Ge4Ni3Pd (space group #6) by revPBE => ΔE_f -0.25 eV atom⁻¹
LiNbO3-type MgO3Si by SCAN (remark: doubtful: it includes the strain energy of another functional's geometry) => ΔE_f -2.95 eV atom⁻¹; vs experiment: MgO3Si (I): formation enthalpy = -1548.9 kJ/mol (298.15 K, HF solution calorimetry)